Simulation summary

hydroxylated α-cristobalite SiO2(101) (single silanols, 4.9 OH/nm²), surface O atom (bonded to H and Si, and to W of the adsorbate; donating an H bond to O; 0.1 Å below the adsorbate-free surface's top heavy atom) beside the adsorbed product of the step O-WCl4* + AlHMe2 → O-WHCl3* + AlMe2Cl (earlier: WCl5 binds at O-H and loses Cl as HCl), coverage 0.61 per nm² | HSE06 ΔSCF on r2SCAN+rVV10 geometries (remark: its lab check passed, but had no case like this; the product may have lower forms) | core-level O 1s binding energy (from the vacuum level of the adsorbate-free surface, calibrated to one measured line) 538.79 eV | core-level O 1s binding-energy shift (relative to the substrate's own line) 0.84 eV
clean surface of Al2O3 in the amorphous phase, surface O atom (bonded to 2 Al, and to Si of the adsorbate; 0.1 Å above the adsorbate-free surface's top heavy atom) beside reacted SiMe3Cl (split into C3H9Si (on O) and Cl (on Al)), coverage 0.90 per nm² | HSE06 ΔSCF on r2SCAN+rVV10 geometries (remark: its lab check passed, but had no case like this; one small patch, and a learned potential made the glass; other products may be lower) | core-level O 1s binding energy (from the vacuum level of the adsorbate-free surface, calibrated to one measured line) 537.69 eV | core-level O 1s binding-energy shift (relative to the substrate's own line) 0.87 eV
bare Cu(111) surface, O atom (bonded to H and C; donating an H bond to O) of intact adsorbed 2,2,6,6-tetramethyl-3,5-heptanedione (enol), coverage 0.67 per nm² | r2SCAN ΔSCF on r2SCAN+rVV10 geometries (remark: its lab check passed, but had no case like this) | core-level O 1s binding energy (from the Fermi level, calibrated to one measured line) 532.92 eV
hydroxylated monoclinic ZrO2(001) surface (7.5 bridging OH/nm²), surface O atom (bonded to 2 Zr, and to Al of the adsorbate; 0.2 Å below the adsorbate-free surface's top heavy atom) beside the adsorbed product of the step O-H* + AlMe2Cl → O-AlMeCl* + CH4, coverage 0.93 per nm² | HSE06 ΔSCF on r2SCAN+rVV10 geometries (remark: its lab check passed, but had no case like this; the product may have lower forms) | core-level O 1s binding energy (from the vacuum level of the adsorbate-free surface, calibrated to one measured line) 535.49 eV | core-level O 1s binding-energy shift (relative to the substrate's own line) 0.44 eV
clean monoclinic HfO2(001) surface, surface O atom (bonded to 2 Hf, and to In of the adsorbate; level with the adsorbate-free surface's top heavy atom) beside intact adsorbed InMe3, coverage 0.95 per nm² | PBEsol ΔSCF on r2SCAN+rVV10 geometries (remark: its lab check passed, but had no case like this; the surface is metastable, as it has a lower form) | core-level O 1s binding energy (from the vacuum level of the adsorbate-free surface, calibrated to one measured line) 535.64 eV | core-level O 1s binding-energy shift (relative to the substrate's own line) -0.54 eV
hydroxylated anatase TiO2(001) surface (4.7 terminal OH/nm²), surface O atom (bonded to Ti, and to Al of the adsorbate; accepting an H bond from O; 0.1 Å below the adsorbate-free surface's top heavy atom) beside the adsorbed product of the step O-H* + AlMe3 → O-AlMe2* + CH4, coverage 0.78 per nm² | r2SCAN ΔSCF on r2SCAN+rVV10 geometries (remark: its lab check passed, but had no case like this; the real surface's full reconstruction is left out; the product may have lower forms) | core-level O 1s binding energy (from the vacuum level of the adsorbate-free surface, calibrated to one measured line) 535.60 eV | core-level O 1s binding-energy shift (relative to the substrate's own line) -0.05 eV | initial-state part of the O 1s shift (relative to the substrate's own line) -0.64 eV | final-state (screening) part of the O 1s shift (relative to the substrate's own line) 0.59 eV
p(2×2) asymmetric-dimer reconstruction of clean Ge(100), O atom (bonded to Mo) of intact adsorbed MoOCl4, coverage 0.78 per nm² | r2SCAN ΔSCF on r2SCAN+rVV10 geometries (remark: its lab check passed, but had no case like this; at best metastable, as a reacted form is lower; less sure, as electrons probably drifted into a level that the hole pulls down) | core-level O 1s binding energy (from the vacuum level of the adsorbate-free surface, calibrated to one measured line) 536.57 eV
clean (010) surface of β-Ga2O3, O atom (in C4H10AlO; bonded to C and Al, and to Ga of the surface) of reacted AlMe2(OiPr) (split into C4H10AlO (on Ga and O) and CH3 (on Ga)), coverage 0.73 per nm² | r2SCAN ΔSCF on r2SCAN+rVV10 geometries (remark: its lab check passed, but had no case like this; the surface is metastable, as it has a lower form; other products may be lower) | core-level O 1s binding energy (from the vacuum level of the adsorbate-free surface, calibrated to one measured line) 537.35 eV | core-level O 1s binding-energy shift (relative to the substrate's own line) 1.01 eV | initial-state part of the O 1s shift (relative to the substrate's own line) 0.49 eV | final-state (screening) part of the O 1s shift (relative to the substrate's own line) 0.52 eV
hydroxylated wurtzite ZnO(0001) surface with 5.6 OH per nm² in bridge sites, surface O atom (bonded to 2 Zn, and to In of the adsorbate; 0.1 Å above the adsorbate-free surface's top heavy atom) beside the adsorbed product of the step O-InMe(dmp)* + H2O → O-In(OH)(dmp)* + CH4 (earlier: InMe2(dmp) binds at O-H and loses Me as CH4; dmp = 3-dimethylaminopropyl), coverage 0.92 per nm² | r2SCAN ΔSCF on r2SCAN+rVV10 geometries (remark: its lab check passed, but had no case like this; the slab has an unscreened polarization field; the slab's own field lowers the top's lines by roughly 0.2 eV against the substrate's; the product may have lower forms) | core-level O 1s binding energy (from the vacuum level of the adsorbate-free surface, calibrated to one measured line) 532.39 eV | core-level O 1s binding-energy shift (relative to the substrate's own line) -0.88 eV | initial-state part of the O 1s shift (relative to the substrate's own line) -0.71 eV
bare Ir(111) surface, O atom (in C10H9Co2O4; bonded to C; O-C 1.14 Å; one of 2 alike) of reacted dicobalt hexacarbonyl tert-butylacetylene (split into C10H9Co2O4 (on Ir), 2 × CO (on Ir) and H (on Ir)), coverage 0.63 per nm² | RPBE ΔSCF on r2SCAN+rVV10 geometries (remark: its lab check passed, but had no case like this; other products may be lower; a charge-transfer final state, so the main line may lie higher) | core-level O 1s binding energy (from the Fermi level, calibrated to one measured line) 532.23 eV